First-principles data

Compound  Case  Theory  Remark  Result
one-layer GaInSeTe2 sheet isostructural with α-In2Se3, atomic layers Te-Ga-Se-In-Te counted from the bottom  reversed form, fourfold metal above, in the cell of the polar form with fourfold metal below  DFT-PBEsol  not checked against measurements  calculated VBM–CBM gap 0.7 eV
α-AlF3(01-12) at its fivefold site  ligand transfer F* + Al(CH3)3 → CH3* + AlF(CH3)2, which hands CH3 to a top Al atom (originally bonded to 5 F), 1.92 nm² cell  HSE06-D3(BJ)//r2SCAN+rVV10  not checked against measurements  ΔE_min of the bound states found relative to the separated reactants -2.26 eV; ΔEr from the lowest-energy bound state found to the separated products 2.98 eV